Simulation summary

rocksalt rubidium hydride (110) (Fm-3m, no. 225), 16.8 Å film / PBE+D4 / ionization energy 3.11 eV
SnSSe (P63mc, no. 186), 2D slab, 2 layers / HSE06@PBE (remark: doubtful) / ionization energy 6.81 eV
InGaS2, sheet / MS2 / ionization energy 6.57 eV
ordered GaSe0.5S0.5, 2D slab / DFT (r2SCAN) (remark: doubtful) / ionization energy 6.14 eV